LDA run on Al2AsP (P3m1) finished: volume = 21.3 Å³ per atom